DFT results

When a (11-20)-oriented surface of rhombohedral Sb (19.5 Å thin film) is calculated with GGA-PBE, the work function is 4.43 eV. Measurements on Sb (R-3m) find a work function of 4.56 eV (mean of literature values, surface cleanliness less certain).